First-principles data

Q: What does HSE06 on r2SCAN geometries give for a Ga atom (bonded to 4 O; 2.47 Å from the defect) at interstitial H (charge +1; as a hydroxyl; nearest metals Ga at 2.5 Å, Ga at 2.6 Å, Zn at 2.6 Å, In at 2.7 Å and Ga at 2.9 Å) in a-InGaZnO4 at a low density of 5.24 g/cm³ (remark: such values missed their lab check; a learned potential made the glass)?
A: The ⁷¹Ga C_Q is 13.0 MHz.